Calculated properties

Ga/W co-substituted rutile TiO₂ (2 Ga and 1 W per 8 f.u., each replacing one Ti), stress-free C2/m cell, most stable ordering found, in the frame of the ideal rutile cell with a ≤ b by LDA (remark: not checked against measurements; functionals disagree on whether it's polar; its symmetry isn't settled; undoped rutile TiO2 comes out much too soft; includes local shifts around the defects) -> P_ionic from formal oxidation states 0.0 μC/cm²
outward diffusion of O at the Ru(10-10) surface, 1.4 O atoms/nm², from its most stable site up to 2.15 Å deep to that on the surface by BEEF-vdW on rescaled rev-vdW-DF2 geometries -> overall barrier height excluding zero-point energy 0.05 eV